Simulation summary

| crystal | space group | system | theory | mean atomic volume [Å³/atom] |
|---|---|---|---|---|
| Ga2In5PSb6 | R3m | -2% biaxial strain parallel to (0001) | GGA-PBEsol | 30.6 |